DFT results

Ti2TaW2N5 (space group P3m1), neutral O interstitial, 40-atom cell, from the pure elements
functional: optPBE-vdW
remark: doubtful: it includes the strain energy of another functional's geometry
formation energy: 0.5 eV

CdAl$_{2}$S$_{3}$Se (space group P1), neutral cadmium-on-aluminum antisite defect (site 1 of 2), relative to the pure elements, supercell of 35 atoms
functional: vdW-DF-C09
remark: doubtful: it includes the strain energy of another functional's geometry
formation energy: 2.7 eV